Ba3CaS4 (barium calcium sulfide) (space group #51) | DFT (r2SCAN) | enthalpy of formation: -2.37 eV per atom
La6TaO12 (lanthanum tantalum oxide) (space group #148) | DFT (r2SCAN) | enthalpy of formation: -3.59 eV per atom